Calculated properties

Calculations on ZrNbMo2N4 in P2/m (+1.5% biaxial strain in the (001) plane) with GGA-PBE yield a density of states within about 0.2 eV of the Fermi level of 0.343 states/eV per atom. With GGA-PBEsol, we obtain for Ca2Y2CBi2 in P-6m2 (remark: doubtful) a density of states within about 0.2 eV of the Fermi level of 0.130 states/eV per atom. With GGA-PBEsol, we obtain for NiAs-type titanium(II) telluride a density of states within about 0.2 eV of the Fermi level of 0.657 states/eV per atom and a mean Fermi velocity of 2.484 10⁵ m/s. With WC, we obtain for BaAl2 in Fd-3m (remark: doubtful) a density of states within about 0.2 eV of the Fermi level of 0.484 states/eV per atom. With optB88-vdW, we obtain for TiSi (titanium monosilicide) in Cmmm a density of states within about 0.2 eV of the Fermi level of 0.595 states/eV per atom. With GGA-PBEsol, we obtain for WRe2 in Fmmm a density of states within about 0.2 eV of the Fermi level of 0.904 states/eV per atom and a mean Fermi velocity of 6.709 10⁵ m/s. Calculations on RbGaCuN2 in P-4m2 (+1% uniaxial strain along [001]) with GGA-PBE yield a density of states within about 0.2 eV of the Fermi level of 0.791 states/eV per atom, an energy relative to the unstrained cell of 0.815 meV/atom and a uniaxial stress, positive in tension of 0.617 GPa. With r²SCAN, we obtain for Ru (elemental ruthenium) in Fm-3m a density of states within about 0.2 eV of the Fermi level of 1.038 states/eV per atom and a mean Fermi velocity of 7.043 10⁵ m/s. Calculations on an atomically thin sheet of HfTaS2Te2 (-0.5% biaxial strain in its plane) with PBEsol+SOC yield a density of states within about 0.2 eV of the Fermi level of 0.518 states/eV per atom. With r²SCAN, we obtain for L10 TiGa a density of states within about 0.2 eV of the Fermi level of 0.617 states/eV per atom and a mean Fermi velocity of 4.703 10⁵ m/s. Calculations on HfMoCN in P3m1 with GGA-PBEsol yield a density of states within about 0.2 eV of the Fermi level of 0.353 states/eV per atom and a mean Fermi velocity of 3.610 10⁵ m/s. With PW91, we obtain for AgGaOS in Pmm2 (-1.2% biaxial strain in the (010) plane) a density of states within about 0.2 eV of the Fermi level of 0.129 states/eV per atom, an energy relative to the unstrained cell of 2.343 meV/atom and a mean in-plane stress, positive in tension of -1.748 GPa. With GGA-PBEsol, we obtain for an atomically thin sheet of TiSSe (on the lattice of MoSSe) a density of states within about 0.2 eV of the Fermi level of 0.320 states/eV per atom. With GGA-PBE, we obtain for GeScInSe4 in I-4m2 (remark: doubtful) a density of states within about 0.2 eV of the Fermi level of 0.206 states/eV per atom. Calculations on PdNi in P-6m2 with GGA-PBEsol yield a density of states within about 0.2 eV of the Fermi level of 1.997 states/eV per atom, a mean Fermi velocity of 2.024 10⁵ m/s, a spin polarisation near the Fermi level of -83.15 % and a largest spin moment on one atom of 0.875 μB. With GGA-PBE, we obtain for Ir3HgN in Pm-3m a density of states within about 0.2 eV of the Fermi level of 0.854 states/eV per atom.